Within rev-vdW-DF2//r²SCAN+rVV10, the reaction [C2H3O2]* + Hf(MeCp)2Me(OMe) → Me* + [C2H3O2]Hf(MeCp)2(OMe) (Hf(MeCp)2Me(OMe) = methoxo(methyl)bis(methylcyclopentadienyl)hafnium) at a full inhibitor layer of acetic acid (bound by AcOH + OH* → C2H3O2* + H2O; 3.4 per nm²) on amorphous SiO2 with 4.1 OH/nm² (lateral cell area: 1.45 nm²) (remark: not checked against measurements; an unconfirmed saddle; one patch of a glass that a learned potential made; the slab has a lower form) is found to have an apparent barrier (transition state vs. separated reactants) of 1.11 eV and an activation energy from the adsorbed state of 1.87 eV.
The reaction HfCp(NMe2)3 → C11H22HfN3* + H* (by C-H scission; HfCp(NMe2)3 = (cyclopentadienyl)tris(dimethylamido)hafnium) at a full inhibitor layer of trimethylamine (bound by NMe3 → C3H8N* + ½ H2; 3.4 per nm²), less one molecule per cell, on bare W(110) slab (lateral cell area: 1.48 nm²) was studied in r²SCAN+rVV10 (remark: not checked against measurements), where its apparent barrier (transition state vs. separated reactants) equals -0.15 eV, its activation energy from the adsorbed state equals 0.92 eV, its change in transition-state energy on inhibition, inhibited minus uninhibited, most favourable site on each surface equals 3.06 eV and its reaction energy with the products still adsorbed, referenced to the separated reactants equals -0.87 eV.
The reaction [C2H3O2]* + HfCpCl3 → Cl* + [C2H3O2]Hf(C5H5)Cl2 (HfCpCl3 = trichloro(cyclopentadienyl)hafnium) at a full inhibitor layer of acetic acid (bound by AcOH + NH2* → C2H3O2* + NH3; 4.3 per nm²), less one molecule per cell, on a-Si3N4 with 4.3 NH2/nm² and 4.3 NH/nm² (lateral cell area: 1.16 nm²) was studied in HSE06-D3(BJ)//r²SCAN+rVV10 (remark: not checked against measurements; its edge-sharing tetrahedra may be unusually reactive; one patch of a glass that a learned potential made; the slab has a lower form), where its apparent barrier (transition state vs. separated reactants) equals 0.59 eV, its activation energy from the adsorbed state equals 2.12 eV, its reaction energy with the products still adsorbed, referenced to the separated reactants equals -0.87 eV and its E(separated products) − E(separated reactants) equals 0.11 eV.
Within r²SCAN+rVV10, the reaction MoOCl4 → MoOCl3* + Cl* at a full inhibitor layer of acetic acid (bound by AcOH → C2H3O* + O* + ½ H2; 3.9 per nm²), less one molecule per cell, on bare Mo(110) slab (lateral cell area: 1.54 nm²) (remark: not checked against measurements; from a constrained structure, not a true saddle) is found to have an apparent barrier (transition state vs. separated reactants) of -3.80 eV and an activation energy from the adsorbed state of 0.06 eV.
Within rev-vdW-DF2//r²SCAN+rVV10, the reaction O-H* + WCl5 → O-WCl4* + HCl at a full inhibitor layer of (dimethylamino)trimethylsilane (bound by SiMe3(NMe2) + H* → SiC3H9* + C2H7N; 2.7 per nm²) on amorphous Al2O3 with 7.2 OH/nm² (lateral cell area: 1.11 nm²) (remark: not checked against measurements; from a constrained structure, not a true saddle; one patch of a glass that a learned potential made; the slab has a lower form) is found to have an apparent barrier (transition state vs. separated reactants) of 0.91 eV, an activation energy from the adsorbed state of 1.48 eV and a change in transition-state energy on inhibition, inhibited minus uninhibited, most favourable site on each surface of 2.11 eV.
The reaction [CH3O3S]* + Ru(EtCp)2 → EtCp* + [CH3O3S]Ru(EtCp)* (Ru(EtCp)2 = bis(ethylcyclopentadienyl)ruthenium) at a full inhibitor layer of methanesulfonic acid (bound by MeSO3H → CH3SO3* + ½ H2; 5.7 per nm²), less one molecule per cell, on bare Ru(0001) slab (lateral cell area: 1.57 nm²) was studied in r²SCAN+rVV10 (remark: not checked against measurements; from a constrained structure, not a true saddle), where its apparent barrier (transition state vs. separated reactants) equals 6.97 eV and its activation energy from the adsorbed state equals 7.83 eV.